DFT results

According to optB88-vdW//rev-vdW-DF2, CHCOH* dissociating to CCOH* + H* on Al/Cu-terminated η2-CuAl(001) (b < c < a) (remark: the same calculation in rev-vdW-DF2 missed its lab check) has a forward activation barrier from the adsorbed reactant of 1.64 eV and a transition-state energy referenced to the vapour-phase reactant of -1.10 eV.